First-principles data

Compound  Symmetry  System  Theory  Result
ordered Hf0.5Zr0.5Se2(100) surface  I-4m2  10.5 Å thick  DFT (PBEsol)  mean NN distance 2.543 Å; z_max − z_min of the slab's atomic positions 8.777 Å; closest atom–atom distance 2.473 Å
As3SbSeTe5  P1  substitutional I impurity at the Te site (site 4 of 5), 1/15 substitution  DFT (PBEsol)  lattice parameter along the a axis 4.090 Å; b-axis length 7.072 Å; c lattice constant 9.891 Å; avg. dopant–NN distance (6 neighbors) 3.144 Å; change in average atomic volume 0.731 %
MgCd3HgTe5  Imm2  -  DFT (LDA)  conduction-band effective mass 0.04 m₀
ordered Hf0.75Ti0.25N  Pm-3m  substitutional O impurity at the N site (next to 4 Hf and 2 Ti), 1/16 substitution  optB88-vdW  density of states within about 0.4 eV of the Fermi energy 0.374 states/eV per atom